DFT results

When YHI2 [P63/mmc] is calculated with optB88-vdW, the formation energy from the elements is -1.66 eV per atom. We ran DFT (r2SCAN) on Mg3PdSi2Y3 [No. 189] and found that its formation energy from the elements is -0.74 eV per atom. We ran DFT (r2SCAN) on Ge2Ni3Ru3Si [No. 189] and found that its formation energy from the elements is -0.32 eV per atom. We ran DFT (LDA) on lutetium orthoniobate [No. 36] and found that its formation energy from the elements is -3.32 eV per atom. When CsKBr2 [R-3m] is calculated with hybrid DFT (HSE06), the formation energy from the elements is -1.94 eV per atom. We ran DFT (LDA) on SrTiN2 [R-3m] (remark: doubtful: it includes the strain energy of another functional's geometry) and found that its formation energy from the elements is -1.53 eV per atom. We ran DFT (r2SCAN) on NZr2 [No. 58] and found that its formation energy from the elements is -1.39 eV per atom. When Ag2B2SSeTe2 [No. 5] is calculated with hybrid DFT (HSE06), the formation energy from the elements is -0.06 eV per atom. When Hf2Se8SnZr [No. 156] is calculated with vdW-DF-cx (remark: doubtful: it includes the strain energy of another functional's geometry), the formation energy from the elements is -1.09 eV per atom. We ran MACE-MPA-0 (machine-learned potential) on MgSc4Zr [No. 123] and found that its formation energy from the elements is 0.01 eV per atom. When Cu6InGa [P-6m2] is calculated with SCAN+rVV10, the formation energy from the elements is -0.05 eV per atom. We ran RPA@r2SCAN on CdRhScZn3 [No. 160] and found that its formation energy from the elements is -0.37 eV per atom. When Fe3LaSi6Y2 [No. 12] is calculated with hybrid DFT (HSE06), the formation energy from the elements is -0.31 eV per atom. When TiNiSi [P63mc] is calculated with hybrid DFT (HSE06), the formation energy from the elements is -0.85 eV per atom. We ran hybrid DFT (HSE06) on CoIrW2 [No. 47] (remark: doubtful: it includes the strain energy of another functional's geometry) and found that its formation energy from the elements is 0.08 eV per atom. When Ba2ScSr [No. 99] is calculated with optB88-vdW, the formation energy from the elements is 0.20 eV per atom. When PdSi2Y [No. 166] is calculated with rSCAN (remark: doubtful: it includes the strain energy of another functional's geometry), the formation energy from the elements is -0.78 eV per atom. We ran BEEF-vdW on CsF6GeLi [No. 149] and found that its formation energy from the elements is -2.85 eV per atom. When GePd4Si [No. 74] is calculated with vdW-DF3-opt2, the formation energy from the elements is -0.54 eV per atom. We ran DFT (r2SCAN) on C2Lu4SSe [No. 187] and found that its formation energy from the elements is -1.51 eV per atom. When tellurium(IV) oxide [No. 135] is calculated with HSE06+D3(BJ), the formation energy from the elements is -0.93 eV per atom. Experimentally, TeO2 (tetragonal, P41212) has a formation enthalpy of -316.3 kJ/mol, or -1.093 eV/atom (298 K). When Na3PS4 [Pmn21] is calculated with DFT (PBEsol), the formation energy from the elements is -0.85 eV per atom. We ran DFT (r2SCAN) on SrAgPtSi2 [I-4m2] and found that its formation energy from the elements is -0.58 eV per atom. We ran DFT (r2SCAN) on CoNi5PtRu [No. 123] and found that its formation energy from the elements is 0.01 eV per atom. When F6MoSr [No. 12] is calculated with hybrid DFT (HSE06) (remark: doubtful: it includes the strain energy of another functional's geometry), the formation energy from the elements is -3.17 eV per atom. When Al9LaY2 [No. 166] is calculated with DFT (LDA), the formation energy from the elements is -0.43 eV per atom. We ran vdW-DF-cx on N4NbTa2V [No. 99] (remark: not the ground state; doubtful: it includes the strain energy of another functional's geometry) and found that its formation energy from the elements is -1.18 eV per atom. We ran hybrid DFT (HSE06) on Hf3PbC [Cmcm] and found that its formation energy from the elements is -0.60 eV per atom. We ran DFT (LDA) on KRbLaYTe2S2 [P2/m] and found that its formation energy from the elements is -1.68 eV per atom. When Hf2TiSe4S2 [C2/m] is calculated with MACE-MPA-0+D3(BJ) (machine-learned potential), the formation energy from the elements is -1.41 eV per atom. When Mo5Ti3 [No. 38] is calculated with r2SCAN+SOC, the formation energy from the elements is -0.09 eV per atom. We ran PET-MAD-S 1.6+D3(BJ) (machine-learned potential) on NaHgBiS4 [I-4] and found that its formation energy from the elements is -0.34 eV per atom.